[r2SCAN] tetragonal strontium molybdate(VI), Hf_Sr, 1 in 4: net spin magnetic moment per cell = 2 Bohr magnetons, largest local magnetic moment (spin contribution) = 0.685 Bohr magnetons
[r2SCAN] YSc6InN8 (R3m), neutral Sc vacancy (site 5 of 6), 48-atom cell (remark: doubtful: the moment doesn't fit the electron count, so bands are partly filled on this k-mesh): net spin magnetic moment per cell = 2.28 Bohr magnetons, largest local magnetic moment (spin contribution) = 0.448 Bohr magnetons
[r2SCAN] Sc2InAl3N6 (Pmm2), Cd substituting for Al (site 3 of 3), 1 in 12: net spin magnetic moment per cell = 1 Bohr magnetons, largest local magnetic moment (spin contribution) = 0.181 Bohr magnetons
[PBEsol] La3YO6 (R-3), Zr_La, 1 in 12: net spin magnetic moment per cell = 1 Bohr magnetons, largest local magnetic moment (spin contribution) = 0.057 Bohr magnetons
[r2SCAN] Cu2ZrSTe2 (P-1), V_Te (q = 0) (4-fold site), 24-atom cell: net spin magnetic moment per cell = 2 Bohr magnetons, largest local magnetic moment (spin contribution) = 0.591 Bohr magnetons
[r2SCAN+D3(BJ)] CuN3C3H4Cl (P-1), neutral Cu-on-C antisite (site 1 of 3), 24-atom cell: net spin magnetic moment per cell = 1 Bohr magnetons, largest local magnetic moment (spin contribution) = 0.219 Bohr magnetons
[HSE12] CoNiSi (Pnma), Mg_Si, 1 in 8 (remark: doubtful): net spin magnetic moment per cell = 12.09 Bohr magnetons, largest local magnetic moment (spin contribution) = 1.721 Bohr magnetons
[LDA] beta-plumbous oxide (Pbcm), Ir_Pb, 1 in 16: net spin magnetic moment per cell = 1 Bohr magnetons, largest local magnetic moment (spin contribution) = 0.650 Bohr magnetons
[r2SCAN] In3Ga3As2Sb4 (P3m1), Cd_In (site 1 of 3), 1 in 9 (remark: doubtful): net spin magnetic moment per cell = 0.333 Bohr magnetons, largest local magnetic moment (spin contribution) = 0.050 Bohr magnetons
[PBEsol+D3] Mg2HgSe3 (Cc), Tl substituting for Hg, 1 in 6 (remark: doubtful): net spin magnetic moment per cell = 0.500 Bohr magnetons, largest local magnetic moment (spin contribution) = 0.107 Bohr magnetons
[r2SCAN] zirconium disulphide (C2/m), V_S (q = 0) (site 2 of 3), 36-atom cell (remark: doubtful: the moment doesn't fit the electron count, so bands are partly filled on this k-mesh): net spin magnetic moment per cell = 0.532 Bohr magnetons, largest local magnetic moment (spin contribution) = 0.159 Bohr magnetons
[vdW-DF2] Cu3Nb2O8 (P-1), Ga_Nb, 1 in 4 (remark: not the ground state; doubtful: the moment doesn't fit the electron count, so bands are partly filled on this k-mesh): net spin magnetic moment per cell = 2.938 Bohr magnetons, largest local magnetic moment (spin contribution) = 0.540 Bohr magnetons